Calculated properties

CaC$_2$-II was studied in HSE06, where its computed band gap equals 3.20 eV.

Within HSE06, K$_4$SrCr$_3$O$_{12}$ in No. 147 is found to have a computed band gap of 4.59 eV.